Calculated properties

r²SCAN run on YPd2Pt (P42/mmc) finished: net magnetic moment μ = 0.00 μB per atom
GGA-PBE run on Rh5Ga3 (Pbam) finished: net magnetic moment μ = 0.00 μB per atom
r²SCAN run on orthorhombic DyMnO3 (remark: 4f moments left out) finished: net magnetic moment μ = 0.00 μB per atom
r²SCAN+rVV10 run on CuMn2GaTe4 (I-42m) finished: net magnetic moment μ = 0.00 μB per atom
PBE+U run on Tl3Fe2Cl9 (P-3m1) finished: net magnetic moment μ = 0.00 μB per atom
r²SCAN run on Sc3Co4Al (R-3m) finished: net magnetic moment μ = 0.00 μB per atom
r²SCAN run on MoCoP (P-62m) finished: net magnetic moment μ = 0.07 μB per atom
r²SCAN run on IrPdPt7Pb (I4/mmm) finished: net magnetic moment μ = 0.00 μB per atom
r²SCAN run on PbNiF6 (R-3) finished: net magnetic moment μ = 0.00 μB per atom
r²SCAN run on LiMg2AgC6 (P-1) finished: net magnetic moment μ = 0.00 μB per atom
r²SCAN run on C3N (R-3m) finished: net magnetic moment μ = 0.00 μB per atom
r²SCANh run on CdS2O7 (P21/c) finished: net magnetic moment μ = 0.00 μB per atom
r²SCAN run on Cs2KIrO6 (Fm-3m) finished: net magnetic moment μ = 0.00 μB per atom
r²SCAN run on KMnO4 (R-3m) finished: net magnetic moment μ = 0.00 μB per atom
r²SCAN run on Nb6OsPt (Pm-3) finished: net magnetic moment μ = 0.00 μB per atom
r²SCAN run on Sr3Rh2O7 (I4/mmm) (remark: the magnetic order is undecided) finished: net magnetic moment μ = 0.18 μB per atom
r²SCAN run on CaPdZn (Pnma) finished: net magnetic moment μ = 0.00 μB per atom
r²SCAN+U run on BaSrCo2O6 (P-6m2) (remark: the magnetic order is undecided) finished: net magnetic moment μ = 0.20 μB per atom
r²SCAN run on SiOS (Pm) finished: net magnetic moment μ = 0.00 μB per atom
r²SCAN run on spinel FeInCrS4 (remark: the magnetic order is undecided) finished: net magnetic moment μ = 0.00 μB per atom
r²SCAN run on LiInH4 (I-4) finished: net magnetic moment μ = 0.00 μB per atom
r²SCAN run on C49-TiSi2 finished: net magnetic moment μ = 0.00 μB per atom
r²SCAN run on Na2AlBO4 (I-4) finished: net magnetic moment μ = 0.00 μB per atom
r²SCAN+rVV10 run on VP2S6 (Fdd2) finished: net magnetic moment μ = 0.11 μB per atom